PET-OMat-S (machine-learned potential) run on Pt4Cu3Al (C2/m) finished: softest optical mode frequency at q = 0 (negative if unstable) = 75.79 cm-1
PBEsol run on Cu7BiO12 (Im-3), Bi_Cu[0] defect (6-fold site), 40-atom cell finished: electronic DOS in a window of about ±0.4 eV centered on the Fermi energy = 0.382 states/eV per atom
PET-MAD-S 1.6 (machine-learned potential) run on V4Mo3 (R-3m), Va_Mo[0] defect (next to 8 V), 28-atom cell, V-rich finished: ΔE_f = 2.93 eV
HSE06 run on BiSbTe (Pnma), Sn_Sb defect, 1 in 8 finished: substitution energy = 0.57 eV
BEEF-vdW run on CuO (P42/mmc) finished: electronic DOS in a window of about ±0.4 eV centered on the Fermi energy = 0.578 states/eV per atom
PET-OMAD-S (machine-learned potential) run on YScPt2 (P21/m), Ta_Y defect, 1 in 8 finished: substitution energy = 1.72 eV
LDA run on ZrIBr (Cm) finished: mean atomic volume = 27.2 A^3/atom
PBEsol run on NaLa2FeO6 (R-3), Ti substituting for La, 1 in 6 finished: calculated largest energy gap near the Fermi level = 0.960 eV, calculated highest occupied to lowest unoccupied eigenvalue gap = 0.000 eV
optPBE-vdW run on Ta3WCu4Al4 (Cm), Ti_Ta defect (next to 7 Al, 5 Cu, 1 Ta and 3 W), 1 in 9 finished: electronic DOS in a window of about ±0.4 eV centered on the Fermi energy = 0.481 states/eV per atom
HSE06 run on Ta3W3C2N4 (P3m1), v_N[0] defect (site 1 of 4), 48-atom cell, from the pure elements (remark: doubtful: it includes the strain energy of another functional's geometry) finished: ΔE_f = 3.99 eV
r2SCAN run on Ge3Si13 (C2) finished: lattice parameter a = 12.26 Å, b lattice parameter = 5.484 Å, unit-cell parameter c = 10.96 Å
AM05 run on AuAg3 (I4/mmm), Hg substituting for Au, 1 in 8 (remark: doubtful: it includes the strain energy of another functional's geometry) finished: substitution energy = 0.04 eV
PBEsol run on HfNb2IrO8 (Cmmm), (100) slab, 10.2 Å film finished: specific surface energy = 1.62 J m-2
MACE-MPA-0+D3(BJ) (machine-learned potential) run on Ti6InGaSe (F-43m) finished: formation energy per atom = -0.29 eV atom⁻¹
PET-OMat-S (machine-learned potential) run on HfPdSi (Pnma), Zr_Hf defect, 1 in 16 finished: substitution energy = -0.21 eV
PBEsol run on IrPTe (Pbca), (001) slab, 6.1 Å film finished: electron affinity χ = 4.31 eV
LDA run on Hf4GeSi (P4/mcc), (101) slab, 10.2 Å film finished: electronic DOS in a window of about ±0.2 eV centered on the Fermi energy = 0.677 states/eV per atom
mBEEF run on Ru4IrPtNi2Al8 (Fmm2) finished: mean atomic volume = 12.8 A^3/atom
HSE06 run on Mg3SbAs5 (Cc) (remark: doubtful: it includes the strain energy of another functional's geometry) finished: MgSb2–MgAs2 mixing energy (Cmce endmembers as reference) = 15.89 meV/atom
r2SCAN run on Fe6GeSi (P4/mmm), v_Ge[0] defect, 32-atom cell, from the pure elements (remark: doubtful: it includes the strain energy of another functional's geometry) finished: ΔE_f = 1.67 eV
LDA run on SiS2 (P21/c), Pt_Si defect, 1 in 12 (remark: doubtful: it includes the strain energy of another functional's geometry) finished: substitution energy = 3.16 eV
PET-OMat-S (machine-learned potential) run on rhombohedral BaBiO3 (R-3), Pb_Bi defect (site 1 of 2), 1 in 6 finished: substitution energy = 0.66 eV
PBEsol run on Cu2AgTaSSe3 (Cm) finished: harmonic mean of the directional hole effective masses = 0.624 m0, G_Hill = 20.05 GPa, Young's modulus E in the Hill approximation = 50.53 GPa, maximum zone-centre vibrational frequency of the computational cell = 394.1 cm-1, Ag3TaSSe3–Cu3TaSSe3 mixing energy (R3m endmembers as reference) = -6.759 meV/atom, Hill-averaged Poisson ratio = 0.260
r2SCAN+D3(BJ)-ATM run on HfTi5C3 (C2/m), v_C[0] defect (site 1 of 4), 36-atom cell finished: electronic DOS in a window of about ±0.4 eV centered on the Fermi energy = 0.651 states/eV per atom
MS1 run on NbCrN (P4/nmm), (101) surface, 11.1 Å film finished: work function Φ = 4.15 eV
SCAN+rVV10 run on GaGeSe (R-3m), sheet, 1 layer finished: ionization potential (IP) = 5.14 eV
r2SCAN run on La6PtSe5 (C2/m), (010) slab, 12.8 Å film finished: work function Φ = 2.52 eV
PBEsol run on ScNiAlN (P4/nmm), (100) slab, 9.9 Å film finished: specific surface energy = 1.73 J m-2
r2SCAN run on BaZnGa (P63/mmc) finished: lattice parameter a = 4.398 Å, unit-cell parameter c = 10.28 Å
PBEsol run on Cu2Al3 (P-3m1), Nb_Al defect (11-fold site), 1 in 18 finished: electronic DOS in a window of about ±0.4 eV centered on the Fermi energy = 0.311 states/eV per atom
HSE06 run on TaNi5 (Cmmm) finished: electronic DOS in a window of about ±0.4 eV centered on the Fermi energy = 0.472 states/eV per atom
r2SCAN run on In8Al8S15I (Cm) finished: electronic DOS in a window of about ±0.4 eV centered on the Fermi energy = 0.051 states/eV per atom